First-principles data

crystal	symmetry	method	result
Y2NiMnO6	P2_1/c	r²SCAN+U	density 5.93 g/cm³; energy above competing phases -33 meV/atom
CsPrRu4SiAs3	P4mm	r2SCAN meta-GGA	density 7.23 g/cm³; energy above competing phases 15 meV/atom; states at Fermi level 0.33 per eV per atom
NaFe12Sb6	P-31m	r2SCAN meta-GGA	density 7.25 g/cm³; energy above competing phases 52 meV/atom; cohesive energy 3.80 eV/atom; states at Fermi level 0.57 per eV per atom
BiCuO2	C2/m	r2SCAN meta-GGA	density 7.31 g/cm³; energy above competing phases 149 meV/atom; cohesive energy 3.83 eV/atom
PbSiTeO6	P312	r2SCAN meta-GGA	density 6.47 g/cm³; energy above competing phases 35 meV/atom; cohesive energy 4.75 eV/atom
CaTaN2	R-3m	r²SCAN+rVV10	density 8.67 g/cm³; cohesive energy 6.54 eV/atom; states at Fermi level 0.301 per eV per atom
K8Tl3Ta2O6F9	I4mm	r2SCAN meta-GGA	density 5.09 g/cm³; cohesive energy 4.60 eV/atom
Ba2HfOsO6	Fm-3m	DFT (PBEsol)	density 9.11 g/cm³; states at Fermi level 0.21 per eV per atom